DFT results

formula, symmetry, case, method, remark, IP [eV]
(11-20) BeHgS4Zn2 surface, R3m, film thickness 9.4 Å, HSE03, -, 6.28
Cd2HgTe3, -, "(100)-oriented film, ~14 Å slab cut parallel to {11-20} of the hexagonal parent structure, with Se occupying the outermost Te sites", HISS, -, 6.07
(110) MgN2Zr surface, I4_1/amd, film thickness 4.7 Å, HISS, -, 4.30
ScPbIO6, P312, "(11-20) surface, 8.1 Å film", HSEsol, -, 8.06
(11-20) Li2Se2Sr surface, P-3m1, film thickness 10.7 Å, SG4, -, 4.70
(100) CrF8Mn2Sr surface, Cmmm, film thickness 10.5 Å, r2SCAN, not the ground state, 3.80
(11-20) LaNiSb surface, P6_3/mmc, film thickness 8.7 Å, PBEsol, -, 3.89
AlInS2Se, Cmc2_1, "ultrathin sheet, 1 monolayer", HSE06+D3, -, 7.36
(100) BiCuS2 surface, Fdd2, film thickness 3.8 Å, LDA, -, 4.66
B2NP, Pmc21, "(110) surface, 5.0 Å film", SCAN, -, 5.66
BiNbO4, I41/a, "(001) surface, 8.4 Å film", PBEsol, -, 6.98
Ga2SSe, Cm, "ultrathin sheet, 2L", r2SCAN+D3(BJ), doubtful, 5.82
GaInSe3, P2_1/m, "ultrathin sheet, 2L", HSE12, -, 6.79
(11-20) Cd3Se2Te3Zn2 surface, R3m, film thickness 6.5 Å, HISS, -, 6.15
Mo2SeTe3, C2/m, "ultrathin sheet, 1 monolayer", rev-vdW-DF2, doubtful, 5.03
BiInS, C2/m, "ultrathin sheet, 3L", optB88-vdW, -, 4.97
(010) O2SnZn surface, Pm, film thickness 8.5 Å, vdW-DF2, -, 4.91
CdCl2O2Pb2, C2/m, "ultrathin sheet, 1 monolayer", r2SCAN+rVV10, -, 6.23
MgAc2O4, I4/mmm, "(100) surface, 9.8 Å film", r2SCAN+D4, -, 3.80
(001) O8Pb2TeU surface, P2_1/c, film thickness 11.9 Å, r2SCAN, -, 6.13
Cd4HgTe5, Cm, "(010) surface, 6.9 Å film", WC, -, 5.20
(10-10) CaSn2Te3 surface, P-3m1, film thickness 11.6 Å, PBEsol, -, 4.77
BeAg2SnS4, I-42m, "(100) surface, 10.5 Å film", mBEEF, -, 5.72
(001) AuI4K surface, P2_1/c, film thickness 6.8 Å, HISS, -, 6.49
(100) Cd2HgSSe2 surface, I-4m2, film thickness 8.5 Å, PBEsol+D3, -, 5.68
HfZrSn2S8, I-4m2, "(100) surface, 4.2 Å film", SCAN+rVV10, -, 6.10
MgTe, R-3m, "sheet, 4 layers", rVV10, -, 5.57
(100) GeHgK2Se4 surface, I-42m, film thickness 7.9 Å, r2SCAN, -, 5.76
CaBi2O4, C2/m, "(001) surface, 18.3 Å film", PBEsol, -, 5.63
(11-20) CdPb3Te4 surface, R-3m, film thickness 9.0 Å, r2SCAN, -, 4.99
Pt2S3Se, -, ultrathin sheet, HSE06, -, 6.75
CaO3Sn, -, "(110)-oriented film, ca. 12 Å thick, in the ordered crystal's own setting", HISS, -, 7.27